{"compound": "shorted Hf0.5Zr0.5O2-based FeCAP (Pca21 phase, (111) orientation) with Ir(111) electrodes", "system": "6 cation planes thick, ordered alloy, fcc Ir strained to fit the film, abrupt single-domain model, polarization counted from cubic fluorite, with 1/2 F added for each outermost cation at its top interface, polarized toward the top interface, at the interface that the polarization points toward", "method": "r2SCAN+rVV10", "remark": "not checked against measurements; the film reconstructed here", "areal density of contacts between oxygen in the film and iridium in the electrode [per nm²]": 8.8, "shortest O(film)–Ir(electrode) distance [Å]": 2.01, "mean contact distance d(O_film–Ir_electrode) [Å]": 2.15, "areal density of contacts between fluorine in the film and iridium in the electrode [per nm²]": 2.2, "shortest F(film)–Ir(electrode) distance [Å]": 2.24, "mean contact distance d(F_film–Ir_electrode) [Å]": 2.24}